Within DFT (PBEsol), Mn at the Σ7 (0001) twist grain boundary in hcp Ru (substituting for Ru, 0.75 solute atoms per nm²) is found to have a magnetic moment of the Mn solute of 2.53 μB.